{"compound": "LiOSc2(10-17) surface", "space_group": "R-3m", "method": "DFT-r2SCAN", "vacuum work function [eV]": 2.96}
{"compound": "Cl6GdNa2Tl", "space_group": "R-3", "method": "DFT-r2SCAN", "remark": "the magnetic order is undecided", "largest atomic magnetic moment [Bohr magnetons]": 6.95, "saturation magnetization [T]": 0.27, "energy advantage of parallel spin alignment over the best alternative arrangement [meV per magnetic atom]": 0.0}
{"compound": "Ag2BaS4Sn(0001) surface", "space_group": "P3121", "method": "DFT-r2SCAN", "surface formation energy [J m-2]": 0.37}
{"compound": "Fe3GeV2", "space_group": "P63/mmc", "method": "DFT-r2SCAN", "modulus of rigidity [GPa]": 81, "elastic modulus [GPa]": 200}